Computed values

a free-standing (001) film of 6 cation layers cut from tetragonal (P42/nmc) Hf0.5Zr0.5O2, indexed on a 3.6 × 3.6 × 5.2 Å cell, Hf and Zr in alternate planes, with 1 H2O taken up on each face per 26 Å² cell / r²SCAN+rVV10 (remark: not checked against measurements; the film left that phase as it relaxed, and what it became depends on the search) / excess energy per surface area (mean of both faces, relative to the crystal and free H2O at 0 K): 0.345 J/m² / energy relative to the bulk monoclinic (P21/c) phase and free H2O at 0 K: 186.5 meV per cation
slab model of the orthorhombic Pca21 HfO<sub>2</sub> (011) surface (free-standing, 8 cation layers), polar axis c, with 1 × (O²⁻ added on the positive face and O²⁻ taken off on the negative face) per 37 Å² cell / LDA on r²SCAN+rVV10 geometries (remark: not checked against measurements; includes the effect of the field from its faces' net charge; it may have no barrier to the lower form; only metastable) / excess energy per surface area (mean of both faces, relative to the crystal): 2.013 J/m² / energy relative to the bulk monoclinic (P21/c) phase: 631.8 meV per cation
a free-standing (111) film of 5 cation layers cut from cubic P-43m ZrO2, with 2 H2O taken up on each face per 45 Å² cell / r²SCAN+rVV10 (remark: not checked against measurements; the film left that phase as it relaxed, and what it became depends on the search) / excess energy per surface area (mean of both faces, relative to the crystal and free H2O at 0 K): 0.343 J/m² / energy relative to the bulk monoclinic (P21/c) phase and free H2O at 0 K: 185.1 meV per cation